First-principles data

Formula  System  Method  Remark  Isotropic ¹⁷O hyperfine coupling a [MHz]  Axial ¹⁷O hyperfine coupling b (A∥ = a + 2b) [MHz]
beta-Ga$_{2}$O$_{3}$  Li–Be complex (Li$_\text{Ga}$–Be$_\text{Ga}$), charge 0, spin 1/2, on the Ga site with 4 O at a mean 1.84 Å and the Ga site with 4 O at a mean 1.84 Å, about C1 symmetry, nucleus: O with 1 Be at 1.65 Å and 2 Ga at 1.86 to 2.06 Å, 2.32 Å from the atom with the most spin  r²SCAN on HSE06 geometries  in a test radical the isotropic part was over 25% off the all-electron value  -77.4  -55.5